We ran DFT-r2SCAN on Mn₂Si₃O₈ in P-1 and found that its largest atomic moment is 4.19 μB, its magnetisation is 0.00 T and its lead of parallel spins over the best other order is -68 meV per magnetic atom.
When HgNbSe3 in P21 is calculated with r2SCAN+rVV10, the magnetic moment is 0.00 μB/atom.
We ran r2SCAN+rVV10 on CsTaS₃ in Cmc2₁ and found that its calculated band gap is 0.75 eV.
When Th₂BC (111) in Cmcm is calculated with DFT-r2SCAN, the surface energy is 0.95 J/m2.
When Sc₂CrMoN₄ in P1 is calculated with DFT-HSE06, the calculated band gap is 1.42 eV.
We ran r2SCAN+rVV10 on Cu₂TiS₃ in Pmmn (ISPIN = 1) and found that its density is 3.97 g/cm³ and its cohesive energy is 4.60 eV/atom.
We ran DFT-r2SCAN on La₃Rh₂Ge₄ (100) in C2/m and found that its work function is 2.30 eV.
When SnGeS2 in P21 is calculated with HSE06 with spin-orbit coupling, the excess of the least direct gap over the band gap by HSE06 with spin-orbit coupling is 0.10 eV and the narrowing of HSE06's band gap by spin-orbit coupling is 0.06 eV.